Computed values

DFT-PBE run on VNbC₂ in No. 123, (110) face, 8.7 Å film finished: vacuum work function = 3.82 eV
rSCAN run on Mn₂Co₃Ni₃ in No. 115 finished: density of states N(E) averaged over approximately EF ± 0.4 eV = 0.759 states/eV per atom, spin polarization near EF = -48.82 %, highest spin moment of any atom = 3.589 μ_B